DFT results

Within DFT (LDA), the (111) surface of TiNiSb (space group F-43m) (no spin) is found to have a surface energy γ of 1.43 J m⁻².
Within DFT (r2SCAN), Ca3MgO (210) (space group No. 221) is found to have a surface energy γ of 0.73 J m⁻².
NiZnAl4 (001) (space group No. 123) (spin polarisation off) was studied in DFT (r2SCAN), where its surface energy γ equals 1.03 J m⁻².
Ni2CrWO8 (100) (space group No. 3) was studied in DFT (r2SCAN), where its surface energy γ equals 1.09 J m⁻².
Within DFT (r2SCAN), ordered Hg0.25Cd0.75 (221) (space group No. 221) is found to have a surface energy γ of 0.43 J m⁻².
CoZn3 (02-21) (space group No. 146) was studied in DFT (r2SCAN), where its surface energy γ equals 1.24 J m⁻².
The (10-10) surface of hexagonal Mn5Si3 (space group P63/mcm) was studied in DFT (r2SCAN), where its surface energy γ equals 2.07 J m⁻².
Within DFT (PBEsol), PbSc3Te6 (001) (space group No. 12) is found to have a surface energy γ of 0.20 J m⁻².
CdGeS2 (10-14) (space group No. 166) was studied in r2SCAN+rVV10, where its surface energy γ equals 0.44 J m⁻².
Within DFT (r2SCAN), Sc3GeB (100) (space group No. 221) is found to have a surface energy γ of 1.37 J m⁻².
Within DFT (r2SCAN), PbSnS2 (0001) (space group No. 166) (remark: perhaps lowered by a distortion) is found to have a surface energy γ of 0.17 J m⁻².
AcMg2Bi2 (11-21) (space group No. 164) was studied in r2SCAN+rVV10, where its surface energy γ equals 0.57 J m⁻².
The (013) surface of Ho2Al (space group Pnma) was studied in DFT (r2SCAN), where its surface energy γ equals 1.18 J m⁻².
Within DFT (r2SCAN), CsRbLuGaO4 (301) (space group No. 82) is found to have a surface energy γ of 0.82 J m⁻².
The (10-12) surface of (SF3)(BF4) (space group P-3) was studied in r2SCAN+rVV10 (remark: perhaps lowered by a distortion), where its surface energy γ equals 0.11 J m⁻².
Ga2Ge2S7 (010) (space group No. 36) was studied in DFT (r2SCAN), where its surface energy γ equals 0.18 J m⁻².
Within DFT (r2SCAN), BaRu2O6 (11-22) (space group No. 162) is found to have a surface energy γ of 0.76 J m⁻².
Within r2SCAN+rVV10, AgGaHfS4 (101) (space group No. 74) is found to have a surface energy γ of 0.41 J m⁻².
The (310) surface of CdBe2Te3 (space group Cmc21) was studied in r2SCAN+rVV10, where its surface energy γ equals 0.44 J m⁻².
Sc2TiB4O (0001) (space group No. 166) was studied in DFT (r2SCAN), where its surface energy γ equals 2.25 J m⁻².
TiPd3Pt4 (114) (space group No. 139) was studied in DFT (r2SCAN), where its surface energy γ equals 1.74 J m⁻².
The (001) surface of Hf2ZrN4 (space group Cmcm) was studied in DFT (r2SCAN) (remark: may be polar), where its surface energy γ equals 1.89 J m⁻².
MgSn2Te3 (01-13) (space group No. 164) was studied in r2SCAN+rVV10, where its surface energy γ equals 0.40 J m⁻².
Within r2SCAN+rVV10, the (21-31) surface of Sr4Ga8Ge15 (space group R3) (remark: perhaps lowered by a distortion) is found to have a surface energy γ of 0.99 J m⁻².